r2SCAN+rVV10 run on octafluorocyclobutane adsorbed on bare hexagonal La2O3(0001), intact molecule, surface coverage 0.83 nm^-2 finished: d_min(F_ads-La_surf) = 2.99 Å, largest Δr(C–F) upon adsorption = 0.011 Å